DFT results

1. three-coordinated Si defect (2 × Si, 1 × O neighbors) near the interface of Si(001) with SiO<sub>2</sub>, 1.2 Å into the Si from interface 1, total charge 0, reaction: Si-H + H′2 → Si-H′ + HH′: r2SCAN+rVV10 (remark: one path at one site in one model; the same calculation in HSE06 missed its lab check) forward activation energy 2.06 eV, reverse reaction barrier 1.44 eV, energy of the final state relative to the initial state 0.62 eV
2. a C dangling bond (backed by three C, a C on a Si site of the top layer) near the interface of SiO2 on the polar faces of 4H-SiC (model 4), 0.9 Å into the 4H-SiC from interface 1, the Si face, (0001), of 4H-SiC against SiO2, total charge 0, reaction: C-H + H2O → C-OH + H2: r2SCAN+rVV10 (remark: one path at one site in one model; not checked against measurements) forward activation energy 4.64 eV
3. regular Si-O bond near the interface of HfO2/SiO2 on Si(001), 1.7 Å into the amorphous SiO2 from interface 1, the upper (001) face of Si against SiO2, total charge 0, reaction: among the atoms of Si-O + H2O, a step that breaks Hf-O and O-H and forms O-H and Si-O: HISS (remark: one path at one site in one model; a more direct path may be much lower; an end point may not be fully relaxed; not checked against measurements) forward activation energy 3.19 eV, reverse reaction barrier 0.66 eV